Computed values

At the HSE06 level, Hf2InN (space group P63/mmc, no. 194) (biaxial ε_∥ = +3%, (11-20) plane) shows a DOS within ~0.2 eV of E_F of 0.313 states/eV per atom, a strain energy per atom of 28.06 meV per atom and an average in-plane stress (tensile positive) of 8.654 GPa.